First-principles data

| crystal | system | method | remark | initial-state ΔBE(C 1s) due to the defect (avg. of 3 atoms, 3.0 Å from defect center) [eV] | initial-state contribution to the defect-induced C 1s binding-energy shift ΔEB of an individual atom 3.1 Å from the defect center (algebraically 3rd highest of 3 distinct shifts at that distance) [eV] | defect-induced initial-state C 1s core-level shift averaged over 3 atoms at 3.1 Å from the defect centre, 2nd highest of the 3 groups at that distance [eV] | initial-state ΔBE(C 1s) due to the defect (single atom, highest ΔBE of 3 site types 3.1 Å from defect center) [eV] | defect-induced O 1s BE shift in the initial-state approximation (one atom, 3.2 Å from the defect center) [eV] | defect-induced C 1s BE shift in the initial-state approximation (one atom, 3.2 Å from the defect center) [eV] |
|---|---|---|---|---|---|---|---|---|---|
| SiO2 on 4H-SiC(0001) and (000-1) | C vacancy (charge +2; 1.3 Å into the 4H-SiC from the interface at the Si face (0001) of 4H-SiC; nearest its centre are O at 0.3 Å, Si at 1.9 Å and Si at 2.0 Å) in a stack | PBEsol on HSE06 geometries | atoms' shifts narrowly missed their lab check; one small model of the interface; atoms move off their sites | 1.05 | 0.94 | 1.07 | 1.21 | 1.10 | 1.06 |